First-principles data

α-quartz SiO2(10-10) with 7.6 vicinal silanols per nm², band of the O-H stretch of hydrogen-bonded OH bonded to Hf and Si (the higher in wavenumber of 2 such; one mode per cell) at the reacting site after the step O-H* + HfCl4 → O-HfCl3* + HCl, 1.3 nm² cell / r²SCAN+rVV10 (remark: such values missed their lab check in r2SCAN+rVV10; the product may have lower forms) / harmonic normal-mode frequency 3593 cm^-1 / ω_harm (D in place of H) 2617 cm^-1